- am-InGaZnO4 with a surface OH concentration of 6.9 per nm², surface Ga atom (bonded to 3 O, and to C of the adsorbate; 1.1 Å below the adsorbate-free surface's top heavy atom) beside intact adsorbed C2H4, surface coverage 0.86 nm⁻²: r²SCAN ΔSCF on r²SCAN+rVV10 geometries (remark: its lab check passed, but had no case like this; one small patch, and a learned potential made the glass; the surface is metastable, as it has a lower form; its calibration, in a metal, may not carry over; a bond of the surface opens) Ga 2p3/2 binding energy (referenced to the vacuum level of the adsorbate-free surface, calibrated to one measured line) 1121.77 eV